First-principles data

Sc2NaRbS4 (space group #187) was studied in TM, where its ΔEf equals -1.85 eV atom⁻¹. Co2NbMoSi4 (space group #115) was studied in SCAN+rVV10 (remark: doubtful: it includes the strain energy of another functional's geometry), where its ΔEf equals -0.19 eV atom⁻¹.